Simulation summary

adsorbate-free W(100), one impact of a neutral 15 eV He atom, incident along the normal, on a line that passes 1.63 Å from W at the top and 1.06 Å from W 1.5 Å below the top, slab at 0 K, at the moment of the greatest force on the projectile
functional: r²SCAN
remark: not checked against measurements; one trajectory, not a mean
E_pot − E_pot(slab at rest, projectile at ∞): 13.02 eV

quartz (SiO2) in P3221, defect pair of tin substituting for silicon and the oxygen self-interstitial, charge +2, spin 1, about C1 symmetry, nucleus: O with 1 O at 1.22 Å, part of the defect and with the most spin
functional: HSE06
¹⁷O hyperfine coupling (A_xx + A_yy + A_zz)/3: -39.3 MHz
¹⁷O anisotropic hfi parameter (A∥ − a)/2: 56.2 MHz
electric quadrupole interaction constant eQV_zz/h of O-17: -8.05 MHz
asymmetry of the EFG tensor: 0.36
spin-up minus spin-down electron count in the atom's Voronoi cell: 1.179 electrons
integrated s spin density inside the atomic PAW sphere: 0.016 electrons

aqueous Si(OSiH3)(OH)2-OSiH3 + H2SO4 reaction (Si–O cleavage, SiO2 cluster model), 3 further explicit waters, etchant at 1 mol/L, its parts already together, associative path
functional: r2SCAN-D4/SMD//B3LYP-D4
remark: this method missed its lab check
complexation free energy at 25 °C (reactant complex minus separated reactants): 10.7 kJ mol⁻¹
ΔG(separated reactants → TS1) for Si-O formation with 2 H transfers at 25 °C: 62.3 kJ mol⁻¹
ΔG of the adduct intermediate with respect to the separate reactants at 25 °C: 64.5 kJ mol⁻¹
G_rel(TS2) at 25 °C (Si–O bond rupture, isolated reactants = 0): 70.3 kJ mol⁻¹
Gibbs energy ΔG of the post-reactive complex relative to the reactants at infinite separation (25 °C): 35.0 kJ mol⁻¹

Cl-covered Si(110), neutral Al atom on Si's site, 1.25 nm² cell
functional: rev-vdW-DF2//r2SCAN+rVV10
remark: r2SCAN+rVV10 missed its lab check; includes the strain of a crowded layer
surface segregation energy from the 6th atomic layer, negative if favorable: -0.55 eV
total-energy difference E_2nd layer − E_6th layer: -0.02 eV
segregation energy from the sixth atomic layer to the third atomic layer, negative if favourable: -0.08 eV
segregation energy from layer 6 to layer 4, negative if favorable: -0.07 eV
segregation energy from the sixth atomic layer to the top atomic layer, with that site's Cl gone to the gas as ½ Cl2 (negative if favourable): 1.03 eV

polar o-ZrO2 with 3.12% of the cations replaced by Ca and 1.56% of the O sites left vacant as compensation, (111) film at -3% biaxial strain, one quasi-random Zr31CaO63 cell
functional: r2SCAN+rVV10
V per cation: 32.96 Å³
mean polar displacement of the anions from their fluorite sites: 0.289 Å
(σ_xx + σ_yy)/2 with z along the plane normal, tensile positive: -12.1 GPa

Br* on Al-terminated γ-TiAl(110)
functional: RPBE//rev-vdW-DF2
remark: the same calculation in rev-vdW-DF2 missed its lab check
adsorption energy E_ads (negative = bound): -2.73 eV
energy of formation from HBr(g) and H2(g): -1.14 eV

cubic Sc2O3 in Ia-3, defect pair of magnesium substituting for scandium and nitrogen substituting for oxygen, charge +2, C1 symmetry, local vibrational mode: the only one, mainly a stretch of O-N
functional: RPBE at r2SCAN's lattice
remark: its lab check passed, but had no case like this
vibrational frequency in the harmonic approximation: 1360 cm⁻¹

restructured pre-fluorinated w-ZnO(10-10) carrying F, after O-to-F exchange of 4.5 O nm⁻² at 2 F per O removed, reaction O(surface) + 2 HF(g) → 2 F(surface) + H2O(g), 1.34 nm² cell
functional: RPBE//r2SCAN+rVV10
remark: not checked against measurements; a rebuilt layer, which a real surface needn't reach
average ΔE of reaction over the coverage range from zero to the present coverage: -0.62 eV
mean energy of reaction for raising the coverage from 3.0 per nm² to this value: -0.32 eV

the reaction CHCHCHCH* → CHCHCHC* + H* on Si-terminated C54-TiSi2(111)
functional: harmonic transition-state theory on rev-vdW-DF2
remark: this method missed its lab check on barriers; the surface itself rearranges
lg(k_rev/s⁻¹) at 300 °C, site-normalised, unit coverages: 6.3

TS of the oxidative addition IrCl(CO)2(g) + SiH2Cl2(g) → Ir(SiH2Cl)Cl2(CO)2(g), singlet path
functional: ωB97X-D3(BJ)
breaking Si–Cl bond length: 2.27 Å
Si–Cl Mayer BO (bond being broken): 0.75
r(Ir–Si) for the bond being formed: 2.54 Å
Mayer's bond order for the nascent iridium-silicon bond: 0.55
r(Ir–Cl) for the bond being formed: 2.37 Å
Mayer's bond order for the nascent iridium-chlorine bond: 0.49

V_O in amorphous In-Ga-Zn-O (In:Ga:Zn = 1:3:2 at. ratio), 168-atom sample no. 4, Fermi level at the conduction band minimum, against ½O2
functional: HISS
remark: a learned potential made the glass; not checked against measurements; corrected for the glass's own relaxation
E_f + E_m (lowest formation energy, long-range migration barrier), q = +2: 5.31 eV

polar o-ZrO2 with 12.5% of the cations replaced by Fe and 3.12% of the O sites left vacant as compensation, stress-free, one quasi-random Zr28Fe4O62 cell
functional: PBEsol
remark: not checked against measurements
lattice parameter a: 5.251 Å
b-axis length: 5.035 Å
lattice parameter c: 5.069 Å

anatase TiO2 in I41/amd, copper substituting for titanium
functional: HSE06
remark: this charge state isn't settled
distance between Cu and its nearest neighbor O in the +3 charge state: 1.77 Å
off-centre displacement of the Cu atom at charge +3: 0.95 Å
distance between Cu and its nearest neighbor O in the +2 charge state: 1.78 Å
off-centre displacement of the Cu atom at charge +2: 0.44 Å
distance between Cu and its nearest neighbor O in the +1 charge state: 1.92 Å
off-centre displacement of the Cu atom at charge +1: 0.54 Å

an isolated pair of neutral H and V atoms, lowest electronic state found, classical scattering by the repulsive part of the potential, by centre-of-mass energy
functional: scalar-relativistic CCSD(T)
remark: not checked against measurements
momentum-transport cross section for collisions at 100 eV: 0.784 Å²
momentum-transport cross section for collisions at 300 eV: 0.355 Å²
momentum-transport cross section for collisions at 1000 eV: 0.114 Å²
momentum-transport cross section for collisions at 3000 eV: 0.0309 Å²

a-Al2O3 with an OH site density of 7.2 sites/nm², reaction Mo(CO)6 → Mo(CO)5* + CO at a full inhibitor layer of trichloro(propyl)silane (bound by Si(nPr)Cl3 + H* → SiC3H7Cl2* + HCl; 2.7 per nm²), 1.11 nm² cell
functional: r2SCAN+rVV10
remark: not checked against measurements; one patch of a glass that a learned potential made; the slab has a lower form
reaction energy with the products still adsorbed, referenced to the separated reactants: 2.43 eV
overall reaction energy, separated reactants to separated products: 2.59 eV

Si(100)-(2×1):H with one H bonded to each Si of every dimer, gain peak (mostly the Si-H stretch of SiH bonded to three Si) in the infrared difference spectrum (after less before, reacting groups only, field normal to the surface, 20 cm-1 line width) of the step Si-H* + HfCp(NMe2)3 → Si-Hf(C5H5)(NMe2)2* + HNMe2, 1.2 nm² cell
functional: r2SCAN+rVV10
remark: the product may have lower forms
vibrational frequency in the harmonic approximation: 2134 cm⁻¹